Na₂InScS₄ (sodium indium scandium sulfide) (P3̄m1, #164); HSE06; heat of formation -1.46 eV atom⁻¹
Ti-Au-Al compound TiAuAl (F4̄3m, #216); LDA; heat of formation -0.51 eV atom⁻¹
Hf2Zr3VN6 (P-62m); SCAN; heat of formation -1.79 eV atom⁻¹
Cd-Y-Zn compound CdYZn₄ (P6/mmm, #191); MS2; heat of formation -0.27 eV atom⁻¹